DFT results

Calculations on TiBr4 + BH3 → TiHBr3 + BH2Br (gas-phase ligand exchange) with PW6B95-D3(BJ)//ωB97X-D3(BJ) (remark: not checked against measurements) yield a ΔH of reaction at 298 K of 87.0 kJ/mol. Calculations on ReF6 + SiH4 → Re(SiH3)F5 + HF (silylation, gas phase) with r2SCAN-D4//ωB97X-D3(BJ) (remark: not checked against measurements; strong spin-orbit coupling is left out) yield a ΔH of reaction at 298 K of 78.1 kJ/mol.